Simulation summary

Task: estimate the harmonic transition-state theory on rev-vdW-DF2 result for splitting of chemisorbed Ru(CH2CHCH) into a ruthenium adatom and adsorbed CH2CHCH on Ru(0001) (remark: this method missed its lab check on barriers).
Answer: log10 kf(200 °C) in s⁻¹ 10.2, log10 kf(300 °C) in s⁻¹ 10.7, log10 kf(400 °C) in s⁻¹ 11.0 and log10 of the backward rate constant in site⁻¹ s⁻¹ at 300 °C and unit coverages 9.3

Q: What does harmonic transition-state theory on rev-vdW-DF2 give for c-[CCH2CH(O)CHCHCH]* + O* → c-[CCHCH(O)CHCHCH]* + OH* on Mo(110) (remark: this method missed its lab check on barriers)?
A: The lg(kf/s⁻¹) at 200 °C, site-normalised, unit coverages is -0.5, the lg(kf/s⁻¹) at 300 °C, site-normalised, unit coverages is 1.9, the lg(kf/s⁻¹) at 400 °C, site-normalised, unit coverages is 3.6 and the log10 of the backward rate constant in site⁻¹ s⁻¹ at 300 °C and unit coverages is 8.7.

Task: estimate the harmonic transition-state theory on RPBE//rev-vdW-DF2 result for the reaction cyclo[CCH(O)CH2CH2CCHCHCH]* + O* → cyclo[C(O)CCHCHCHCCH2CH2]* + OH* on Rh(211).
Answer: lg(kf/s⁻¹) at 200 °C, site-normalised, unit coverages -0.6, lg(kf/s⁻¹) at 300 °C, site-normalised, unit coverages 1.8, lg(kf/s⁻¹) at 400 °C, site-normalised, unit coverages 3.5 and log10 of the backward rate constant in site⁻¹ s⁻¹ at 300 °C and unit coverages -2.6

Task: estimate the harmonic transition-state theory on optB88-vdW//rev-vdW-DF2 result for the reaction Ir(acac)(CO)2* + O* → Ir(CH3C(O)CC(CH3)O)(CO)2* + OH* on Ir(111) (acac: acetylacetonate) (remark: the same calculation in rev-vdW-DF2 missed its lab check on barriers).
Answer: lg(kf/s⁻¹) at 200 °C, site-normalised, unit coverages -3.9, lg(kf/s⁻¹) at 300 °C, site-normalised, unit coverages -1.1, lg(kf/s⁻¹) at 400 °C, site-normalised, unit coverages 0.8 and log10 of the backward rate constant in site⁻¹ s⁻¹ at 300 °C and unit coverages 1.4